Computed values

PBEsol+SOC gives tetragonal K2BaIrO4 [I-4m2] a net magnetization of 0.00 Bohr magnetons per atom.
PBEsol+SOC predicts that Ni3Fe [Pmmm] has a net magnetization of 1.11 Bohr magnetons per atom. Experimentally, Ni3Fe (Cu3Au type, Pm-3m) has a saturation moment per atom of 1.2 μB (0 K, ordered state).